trigonal InB5AsSb5 [No. 156] by DFT (PBEsol) -> volume per atom 19.4 Å³ per atom
Sr3Ga2Cu2O5Se2 [I4/mmm] by r2SCAN meta-GGA (remark: doubtful: the gap is so narrow that the bands may be inverted) -> electron effective mass m* 0.16 m₀
monoclinic HfTi2N3 [No. 11] by HSE06 hybrid DFT -> volume per atom 10.1 Å³ per atom
ZrFeNi6 [P4/mmm] by r2SCAN meta-GGA -> compression modulus 195 GPa
orthorhombic La4HfZrO10 [No. 38] by r2SCAN meta-GGA -> lattice parameter a 11.15 Å, cell length b 4.197 Å, cell length c 12.01 Å, density 5.819 g/cm^3, average nearest-neighbor distance 2.161 Å
orthorhombic HfTa2Ir3Zn6 [No. 35] by r2SCAN meta-GGA -> density 13.74 g/cm^3, average nearest-neighbor distance 2.627 Å, lattice parameter a 4.268 Å, cell length b 12.84 Å, cell length c 6.658 Å, average distance from the Ir site to its 13 nearest neighbors 2.819 Å
Fe5Pb [Cmmm] by DFT (PBEsol) -> volume per atom 13.0 Å³ per atom
monoclinic Hf2VSe4Te2 [No. 8] by rev-vdW-DF2 -> formation energy -0.94 eV atom⁻¹